Simulation summary

Formula; Case; Method; Remark; Result
NH* + O* → OH* + N* on an Al-terminated NiAl(100) slab; -; RPBE//rev-vdW-DF2; -; reaction barrier referenced to the separately adsorbed reactants 1.26 eV
elementary step ZrI4(ads) + AlH3(ads) → AlH3I(ads) + ZrI3(ads) on Al-terminated D0_23 ZrAl3(110); -; RPBE//rev-vdW-DF2; -; reaction barrier referenced to the separately adsorbed reactants 0.81 eV
reaction Cu(acac)2* + H* → Cu(acac)* + Hacac* on Al/Cu-terminated θ-CuAl2(101); Hacac: acetylacetone (enol), acac: acetylacetonate; RPBE//rev-vdW-DF2; "the path may rise further; the barrier may be far too high, as the path may not begin at the reactant's lowest pose; only an estimate, as no saddle converged"; reaction barrier referenced to the separately adsorbed reactants 1.49 eV
reaction Rh(MeCp)(chd)* + H* → Rh(chd)* + MeCpH* on Rh(211); MeCpH: 1-methylcyclopentadiene, chd: 1,3-cyclohexadiene; r²SCAN+rVV10//rev-vdW-DF2; "the same calculation in rev-vdW-DF2 missed its lab check; an adsorbate's ring lies on the surface, and has nearly left its metal; the saddle is only one stage's, and another may be higher; a lower path, on which other bonds change too, may exist; DFT didn't follow the whole path; the slab's lower magnetic state isn't used"; reaction barrier referenced to the separately adsorbed reactants 1.13 eV
reaction Mo(PhEt)2* + O* → Mo(PhEt)* + cyclo[C(CH2CH3)(O)CHCHCHCHCH]* on Mo(110) precovered with 9.1 O per nm²; 1.75 nm² cell, PhEt: ethylbenzene; RPBE//rev-vdW-DF2; "includes a transfer of charge that depends on the cell, and is probably overstated; the path may rise further; only an estimate, as no saddle converged"; reaction barrier referenced to the separately adsorbed reactants 2.83 eV
the reaction Ni(tmeda)Cl2* + H* → Ni(tmeda)Cl* + HCl* on Ni/Si-terminated NiSi(111) precovered with 2.6 H per nm²; 1.54 nm² cell, tmeda: tetramethylethylenediamine; rev-vdW-DF2; "this method missed its lab check on clean surfaces' barriers; an adsorbed state may be short-lived; the layer rearranges into a higher form than its reference, and a lower one may exist"; reaction barrier referenced to the separately adsorbed reactants 1.26 eV
the reaction SiI* + H* → HI* + Si* on Si-terminated TaSi2(10-12) precovered with 7.9 Si per nm²; 1.53 nm² cell; RPBE//rev-vdW-DF2; the surface itself rearranges; reaction barrier referenced to the separately adsorbed reactants 1.37 eV
reaction Ni(CH2CHCH2)(Cp)* + H* → Ni(Cp)* + CH3CHCH2* on Al-terminated Ni2Al3(10-11); -; r²SCAN+rVV10//rev-vdW-DF2; "the same calculation in rev-vdW-DF2 missed its lab check; only an estimate, as no saddle converged"; reaction barrier referenced to the separately adsorbed reactants 1.15 eV
the reaction HfCpCl3* + H* → HfCl3* + CpH* on Hf/N-terminated HfN(100); -; r²SCAN+rVV10//rev-vdW-DF2; "the same calculation in rev-vdW-DF2 missed its lab check; the saddle is only one stage's, and another may be higher; DFT didn't follow the whole path"; reaction barrier referenced to the separately adsorbed reactants 1.71 eV
Co(acac)2* + O* → Co(acac)* + CH3C(O)2CHC(CH3)O* on Co(0001); acac: acetylacetonate; optB88-vdW//rev-vdW-DF2; "the same calculation in rev-vdW-DF2 missed its lab check; only an estimate, as no saddle converged"; reaction barrier referenced to the separately adsorbed reactants 2.64 eV
reaction ScBr* + H* → Sc* + HBr* on Sc/Si-terminated ScSi(010) (axes c < a < b); -; optB88-vdW//rev-vdW-DF2; "the same calculation in rev-vdW-DF2 missed its lab check; the path's real top is probably higher; a lower minimum lies just before the saddle; only an estimate, as no saddle converged; the top lies below the separated reactants or products"; reaction barrier referenced to the separately adsorbed reactants 3.16 eV
the reaction HI* + Cl* → HCl* + I* on Ru(0001) precovered with 5.9 Cl per nm²; 1.02 nm² cell; optB88-vdW//rev-vdW-DF2; "the same calculation in rev-vdW-DF2 missed its lab check on clean surfaces' barriers; the barrier may be too low, as DFT didn't follow the whole path; DFT didn't follow the whole path"; "reaction barrier referenced to the separately adsorbed reactants 0.66 eV; activation barrier for the back reaction starting from separately adsorbed products 1.16 eV"
step in which adsorbed WF6 and adsorbed H react to give adsorbed WF5 and adsorbed HF on W(110); -; optB88-vdW//rev-vdW-DF2; "the same calculation in rev-vdW-DF2 missed its lab check; an adsorbed state has a lower form, perhaps behind a barrier; only an estimate, as no saddle converged; further bonds break past the saddle"; reaction barrier referenced to the separately adsorbed reactants 0.77 eV
cyclo[CH(O)CHCHCH2CHCH]* + O* → cyclo[CH(O)CHCHCHCHCH]* + OH* on Ir(100); -; optB88-vdW//rev-vdW-DF2; the same calculation in rev-vdW-DF2 missed its lab check; reaction barrier referenced to the separately adsorbed reactants 1.01 eV
reaction H2O* + O* → 2 OH* on Si/Ti-terminated C54-TiSi2(131) (axes a < b < c); -; rev-vdW-DF2; this method missed its lab check; reaction barrier referenced to the separately adsorbed reactants 0.48 eV
reaction Pt(MeCp)(CH3)3* + H* → Pt(MeCp)(CH3)2* + CH4* on Pt(111); -; optB88-vdW//rev-vdW-DF2; the same calculation in rev-vdW-DF2 missed its lab check; reaction barrier referenced to the separately adsorbed reactants 1.13 eV